Relaxed structures from a DFT study of Li on Al's site next to Si on Al's site in AlN (P63mc)

They can include metastable forms, forms that only their symmetry keeps from distorting, and reference structures, such as a clean host or a free molecule. Many lattices were held, and may come from another functional. Learned potentials proposed many of the starting structures, and made any amorphous part.

A supercell with the defect (34 Al, 1 Li, 36 N and 1 Si atoms, net moment 1 μB), relaxed in r2SCAN:
72
Lattice="-7.7678 -2.6908 -4.9789 7.7678 2.6908 -4.9789 4.6607 -8.0725 4.9789" pbc="T T T"
N -1.556 -0.897 -8.066
N 1.566 -0.902 -8.042
Al 0 -1.794 -7.43
N -1.537 -4.508 -5.56
N 3.227 -1.969 -5.561
N -0.101 -1.851 -5.584
N -3.132 -1.795 -5.566
N 4.652 0.875 -5.569
N 4.583 -4.469 -5.532
N 1.661 -4.435 -5.534
Li 1.553 -0.909 -5.172
Al 1.575 -6.28 -4.968
Al 4.643 -6.303 -4.966
Al -3.093 -3.586 -4.983
Al 0.003 -3.558 -4.976
Si 3.128 -3.578 -4.982
Al -1.548 -0.91 -4.983
Al 4.665 -0.921 -4.979
Al 6.203 1.781 -4.977
N 3.116 -3.6 -3.187
N -4.662 -6.281 -3.099
N -1.565 -6.291 -3.067
N 1.558 -6.276 -3.076
N 4.652 -6.288 -3.083
N 7.766 -6.273 -3.082
N -3.11 -3.595 -3.08
N 0.001 -3.602 -3.079
N 6.211 -3.591 -3.08
N -1.571 -0.898 -3.073
N 4.68 -0.9 -3.079
N 7.785 -0.907 -3.077
N 1.55 -0.897 -2.873
Al -3.127 -7.17 -2.498
Al 0.002 -7.175 -2.488
Al 3.108 -7.188 -2.476
Al -4.657 -4.502 -2.465
Al -1.558 -4.492 -2.488
Al 1.545 -4.492 -2.5
Al 4.678 -4.508 -2.493
Al 7.769 -4.487 -2.481
Al -3.123 -1.799 -2.49
Al -0.045 -1.815 -2.496
Al 3.149 -1.803 -2.513
Al 6.232 -1.795 -2.478
Al 9.338 -1.785 -2.499
Al 4.665 0.899 -2.482
Al 6.217 -7.177 -2.444
N -1.566 -9.852 -0.59
N -0.019 -7.17 -0.587
N 3.093 -7.175 -0.581
N 6.219 -7.056 -0.597
N -1.53 -4.485 -0.59
N 1.566 -4.48 -0.61
N 4.641 -4.47 -0.605
N 7.794 -4.452 -0.583
N 10.87 -4.495 -0.594
N 0 -1.796 -0.586
N 3.111 -1.799 -0.611
Al -0.005 -8.967 0.007
Al -1.557 -6.265 0.007
Al 1.55 -6.277 0
Al 4.668 -6.287 -0.006
Al 7.76 -6.277 -0.002
Al 0.013 -3.589 0.003
Al 3.106 -3.586 -0.003
Al 6.212 -3.602 0
Al 1.556 -0.893 0.004
N 1.55 -6.268 1.907
N 4.646 -6.265 1.91
N 7.779 -6.268 1.904
Al 3.101 -7.181 2.486
Al 6.213 -7.127 2.476

A supercell with the defect (34 Al, 1 Li, 36 N and 1 Si atoms, net moment 1 μB), relaxed in HSE06:
72
Lattice="-7.7678 -2.6908 -4.9789 7.7678 2.6908 -4.9789 4.6607 -8.0725 4.9789" pbc="T T T"
N -1.556 -0.897 -8.067
N 1.565 -0.901 -8.041
Al -0.002 -1.794 -7.427
N -1.537 -4.508 -5.56
N 3.224 -1.969 -5.558
N -3.133 -1.795 -5.566
N -0.095 -1.847 -5.584
N 4.652 0.874 -5.569
N 4.581 -4.468 -5.531
N 1.664 -4.434 -5.533
Li 1.554 -0.904 -5.19
Al 1.575 -6.28 -4.969
Al 4.641 -6.303 -4.966
Al -3.093 -3.586 -4.982
Al 0.003 -3.553 -4.98
Si 3.129 -3.579 -4.984
Al -1.546 -0.912 -4.987
Al 4.665 -0.921 -4.981
Al 6.202 1.781 -4.977
N 3.116 -3.599 -3.19
N -4.662 -6.281 -3.098
N -1.565 -6.292 -3.067
N 1.558 -6.276 -3.077
N 4.651 -6.288 -3.084
N 7.766 -6.272 -3.083
N -3.11 -3.596 -3.078
N 0.001 -3.603 -3.08
N 6.211 -3.591 -3.08
N -1.571 -0.899 -3.075
N 4.681 -0.9 -3.079
N 7.786 -0.907 -3.077
N 1.553 -0.899 -2.848
Al -3.128 -7.169 -2.499
Al 0.002 -7.174 -2.489
Al 3.108 -7.188 -2.477
Al -4.658 -4.502 -2.464
Al -1.558 -4.494 -2.489
Al 1.546 -4.492 -2.501
Al 4.679 -4.51 -2.494
Al 7.769 -4.487 -2.482
Al -3.124 -1.799 -2.491
Al -0.055 -1.822 -2.49
Al 3.162 -1.811 -2.506
Al 6.234 -1.795 -2.478
Al 9.338 -1.785 -2.498
Al 4.666 0.899 -2.483
Al 6.216 -7.175 -2.442
N -1.567 -9.853 -0.59
N -0.02 -7.17 -0.588
N 3.093 -7.175 -0.582
N 6.218 -7.061 -0.597
N -1.53 -4.485 -0.59
N 1.566 -4.479 -0.61
N 4.64 -4.469 -0.606
N 7.794 -4.451 -0.584
N 10.87 -4.496 -0.595
N 0 -1.796 -0.586
N 3.111 -1.8 -0.609
Al -0.004 -8.967 0.007
Al -1.558 -6.265 0.007
Al 1.55 -6.277 -0.001
Al 4.671 -6.288 -0.011
Al 7.755 -6.278 -0.007
Al 0.013 -3.589 0.003
Al 3.107 -3.587 -0.001
Al 6.212 -3.602 -0.001
Al 1.555 -0.893 0.01
N 1.55 -6.267 1.906
N 4.646 -6.265 1.909
N 7.779 -6.269 1.903
Al 3.1 -7.181 2.484
Al 6.214 -7.114 2.482

A supercell with the defect (34 Al, 1 Li, 36 N and 1 Si atoms, net moment 1 μB), relaxed in PBEsol:
72
Lattice="-7.7678 -2.6908 -4.9789 7.7678 2.6908 -4.9789 4.6607 -8.0725 4.9789" pbc="T T T"
N -1.554 -0.898 -8.064
N 1.567 -0.902 -8.049
Al 0.005 -1.793 -7.44
N -1.535 -4.508 -5.559
N 3.219 -1.963 -5.562
N -0.1 -1.853 -5.585
N -3.127 -1.795 -5.565
N 4.652 0.874 -5.567
N 4.582 -4.469 -5.53
N 1.66 -4.436 -5.533
Li 1.56 -0.909 -5.132
Al 1.577 -6.279 -4.967
Al 4.645 -6.303 -4.967
Al -3.094 -3.588 -4.985
Al 0.007 -3.567 -4.972
Si 3.128 -3.577 -4.982
Al -1.551 -0.905 -4.975
Al 4.663 -0.921 -4.979
Al 6.205 1.779 -4.979
N 3.115 -3.6 -3.187
N -4.662 -6.281 -3.097
N -1.565 -6.29 -3.065
N 1.558 -6.277 -3.073
N 4.652 -6.288 -3.08
N 7.767 -6.274 -3.081
N -3.11 -3.595 -3.08
N 0.001 -3.602 -3.077
N 6.21 -3.592 -3.078
N -1.571 -0.899 -3.07
N 4.679 -0.9 -3.078
N 7.784 -0.908 -3.076
N 1.543 -0.894 -2.92
Al -3.126 -7.171 -2.494
Al 0.001 -7.176 -2.486
Al 3.108 -7.188 -2.475
Al 6.218 -7.181 -2.454
Al -4.657 -4.501 -2.465
Al -1.557 -4.49 -2.487
Al 1.547 -4.49 -2.499
Al 4.674 -4.505 -2.493
Al 7.768 -4.487 -2.481
Al -3.12 -1.801 -2.49
Al -0.026 -1.805 -2.505
Al 3.126 -1.791 -2.529
Al 6.229 -1.795 -2.479
Al 9.337 -1.786 -2.497
Al 4.666 0.896 -2.483
N -1.565 -9.85 -0.59
N -0.019 -7.169 -0.585
N 3.093 -7.175 -0.578
N 6.22 -7.052 -0.597
N -1.532 -4.485 -0.588
N 1.566 -4.48 -0.607
N 4.641 -4.473 -0.603
N 7.793 -4.452 -0.581
N 10.87 -4.496 -0.591
N 0 -1.797 -0.585
N 3.112 -1.799 -0.614
Al -0.005 -8.967 0.005
Al -1.56 -6.265 0.008
Al 1.548 -6.275 0.002
Al 4.661 -6.284 0.001
Al 7.768 -6.273 0.003
Al 0.013 -3.589 0.001
Al 3.106 -3.583 -0.003
Al 6.211 -3.604 0.003
Al 1.557 -0.893 -0.011
N 1.55 -6.269 1.909
N 4.646 -6.265 1.913
N 7.78 -6.269 1.906
Al 3.101 -7.182 2.488
Al 6.213 -7.149 2.467

A supercell with the defect (34 Al, 1 Li, 36 N and 1 Si atoms, net moment 1 μB), relaxed in RPBE:
72
Lattice="-7.7678 -2.6908 -4.9789 7.7678 2.6908 -4.9789 4.6607 -8.0725 4.9789" pbc="T T T"
N -1.553 -0.898 -8.064
N 1.567 -0.902 -8.048
Al 0.006 -1.792 -7.436
N -1.535 -4.508 -5.559
N 3.214 -1.96 -5.558
N -3.127 -1.795 -5.565
N -0.094 -1.849 -5.58
N 4.651 0.874 -5.567
N 4.583 -4.469 -5.53
N 1.659 -4.436 -5.534
Li 1.563 -0.909 -5.128
Al 1.576 -6.28 -4.967
Al 4.645 -6.304 -4.967
Al -3.094 -3.588 -4.985
Al 0.006 -3.565 -4.973
Si 3.127 -3.576 -4.982
Al -1.55 -0.906 -4.977
Al 4.663 -0.921 -4.979
Al 6.205 1.778 -4.98
N 3.115 -3.6 -3.185
N -4.662 -6.28 -3.098
N -1.565 -6.29 -3.065
N 1.558 -6.277 -3.073
N 4.653 -6.289 -3.08
N 7.766 -6.274 -3.08
N -3.111 -3.596 -3.08
N 0.001 -3.602 -3.077
N 6.21 -3.591 -3.078
N -1.571 -0.898 -3.071
N 4.679 -0.9 -3.078
N 7.784 -0.907 -3.075
N 1.544 -0.894 -2.926
Al -3.126 -7.171 -2.496
Al 0.001 -7.176 -2.487
Al 3.108 -7.188 -2.475
Al 6.218 -7.182 -2.45
Al -4.658 -4.501 -2.463
Al -1.558 -4.49 -2.488
Al 1.547 -4.491 -2.499
Al 4.675 -4.505 -2.493
Al 7.768 -4.487 -2.482
Al -3.121 -1.801 -2.49
Al -0.028 -1.806 -2.506
Al 3.129 -1.792 -2.529
Al 6.229 -1.795 -2.479
Al 9.337 -1.785 -2.498
Al 4.666 0.897 -2.483
N -1.565 -9.851 -0.592
N -0.019 -7.17 -0.585
N 3.093 -7.176 -0.578
N 6.22 -7.061 -0.592
N -1.532 -4.485 -0.588
N 1.566 -4.48 -0.607
N 4.642 -4.473 -0.604
N 7.793 -4.452 -0.582
N 10.87 -4.497 -0.591
N 0 -1.797 -0.587
N 3.111 -1.799 -0.616
Al -0.005 -8.968 0.005
Al -1.56 -6.265 0.007
Al 1.548 -6.276 0.001
Al 4.663 -6.285 0
Al 7.766 -6.274 0.001
Al 0.013 -3.588 0.001
Al 3.106 -3.583 -0.004
Al 6.211 -3.603 0.002
Al 1.557 -0.893 -0.008
N 1.549 -6.268 1.909
N 4.645 -6.265 1.912
N 7.78 -6.269 1.906
Al 3.101 -7.182 2.487
Al 6.213 -7.146 2.465
